Compound & Space group & Case & Functional & Remark & Result \\
\hline
baddeleyite-type HfO$_2$ & - & F-Nb pair (F$_\text{i}$–Nb$_\text{Hf}$), lowest formation energy configuration for each q & HSE & the supercell may bias an open shell's anisotropy; not checked against measurements & strain derivative of the defect formation energy, dE_f/dε, for biaxial tension in the (001) plane, q = -1, E$_F$ at the VBM 6 meV/%; dE^f/dε under [100] uniaxial tension, charge state -1, E$_F$ = E$_V$ -8 meV/% \\
alpha-Al$_2$O$_3$ & R$\bar{3}$c & vacancy-Mg pair (VAl–MgAl), lowest formation energy configuration for each q & r²SCAN & the spin is unsure; the supercell may bias an open shell's anisotropy; not checked against measurements & strain derivative of the defect formation energy, dE_f/dε, for biaxial tension in the (001) plane, q = -1, E$_F$ at the VBM -275 meV/%; minimum ∂E$_{form}$/∂ε over orientations, uniaxial tension along [100] with lateral relaxation, charge state -1, Fermi level at E$_v$ -121 meV/%; maximum strain derivative of the defect formation energy over orientations, uniaxial tension along [100], charge state -1, Fermi level at the VBM -56 meV/% \\